Simulation summary

model native CuO_x surface (Cu2O(100), 5.6 bridge-bonded OH per nm²) relative to an amorphous SiO2 surface (4.1 OH per nm²), initial uptake of tricarbonyl(trimethylenemethane)ruthenium after the inhibitor trimethoxy(propyl)silane (100 Pa; a layer with a one-molecule gap in each cell wherever it stays), precursor pressure of 10 Pa by transition-state theory on HSE06-D3(BJ)//r²SCAN+rVV10 (no better than guessing on published processes) (remark: r2SCAN+rVV10 missed its lab check on sticking probabilities; first steps on ideal surfaces, not a film's selectivity; one patch of a glass that a learned potential made; the limits are for a further step that takes 1 s or no time; the reference surface relaxed to a lower form; the slab has a lower form; this approach missed its lab check on selectivity; uptake on oxidised Cu may be too low) → lower bound of log10 of the oxidized-Cu-to-SiO2 uptake-rate ratio at 150 °C -7.8, lower bound of log10 of the oxidized-Cu-to-SiO2 uptake-rate ratio at 250 °C -8.4, lower bound of log10 of the oxidized-Cu-to-SiO2 uptake-rate ratio at 350 °C -7.6, upper bound of the log10 uptake-rate ratio of oxidised Cu to SiO2 at 150 °C -1.9, upper bound of the log10 uptake-rate ratio of oxidised Cu to SiO2 at 250 °C 0.8, upper bound of the log10 uptake-rate ratio of oxidised Cu to SiO2 at 350 °C 2.8